First-principles data

[r2SCAN+rVV10] W_5 cluster on α-cristobalite SiO2(101) (4.9 Si-H/nm²), lowest-energy 3D or upright configuration: minimum W–W distance within the cluster = 2.31 angstrom, shortest adsorbate–O(surface) distance = 2.30 angstrom, Q_Bader of the cluster = 0.20 e, net Hirshfeld spin moment of the cluster = 1.9 μB, E_adh, frozen free-cluster reference (positive = bound) = 1.70 eV